DFT results

With a collision-limit estimate on PBE0-D3(BJ) with Lindemann falloff, we obtain for the gas-phase reaction CHCNH2 → CHCNH + H (remark: not checked against measurements) a log10 of an upper bound on the rate constant in s⁻¹ (300 °C, in 100 Pa of N2) of -15.9.
Calculations on SiHF3 adsorbed on Si/Ti-terminated Ti5Si3(0001) with RPBE//rev-vdW-DF2 (remark: the same calculation in rev-vdW-DF2 missed its lab check on binding energies; the program warned about an electronic state) yield a harmonic free energy of adsorption at 10 Pa (200 °C) of 0.23 eV, a harmonic free energy of adsorption at 10 Pa (300 °C) of 0.50 eV and a harmonic free energy of adsorption at 10 Pa (400 °C) of 0.75 eV.